Simulation summary

melt-quenched amorphous B22Fe73W5 was studied in r²SCAN (remark: a learned potential made the glass), where its density equals 8.174 g/cm³, its mean coordination equals 12.115, its mean bond length equals 2.478 Å and its formation energy equals 0.056 eV/atom.